DFT results

compound & symmetry & system & theory & remark & result \\
\hline
Zr-Mn-Cu compound Zr2MnCu & #123 & - & GGA-PBEsol & - & C13 117.1 GPa; C33 177.6 GPa; C44 24.59 GPa; VRH Poisson's ratio 0.391; speed of sound (longitudinal, polycrystalline) 4.963 km s⁻¹; transverse sound velocity v_t of the polycrystalline aggregate 2.096 km s⁻¹ \\
V-Fe-Co-Ga compound VFeCoGa & #216 & - & PBEsol+DMFT & - & highest long-lived on-site d-electron moment in the paramagnetic (PM) phase 0.594 μ_B; largest unscreened (instantaneous) d-shell local moment 1.801 μ_B \\
Co2Cu5 & C2/m & - & EAM (force field) & - & volume 11.6 Å³/atom \\
Zr10Ga3Bi3 & P-62m & neutral Bi-on-Zr antisite (next to 3 Bi, 2 Ga and 10 Zr), 32-atom cell, from the pure elements & r2SCAN+D3(BJ)-ATM+SOC & doubtful: it includes the strain energy of another functional's geometry & ΔE_f 2.20 eV \\